[transition-state theory on rev-vdW-DF2//r2SCAN+rVV10] amorphous SiO2 surface bearing 4.1 OH groups per nm², reaction O-H* + AlMe3 → O-AlMe2* + CH4 (AlMe3 = trimethylaluminium) at a full inhibitor layer of acetic acid (bound by AcOH + OH* → C2H3O2* + H2O; 3.4 per nm²), less one molecule per cell,, surface cell area 1.45 nm², p = 10 Pa (remark: not checked against measurements; one patch of a glass that a learned potential made; the slab has a lower form; with estimated vibrations): log10 of the net rate per site in s⁻¹, ignoring competing reactions (150 °C) = 2.9, log10 of the net rate per site in s⁻¹, ignoring competing reactions (250 °C) = 2.1, log10 of the net rate per site in s⁻¹, ignoring competing reactions (350 °C) = 1.6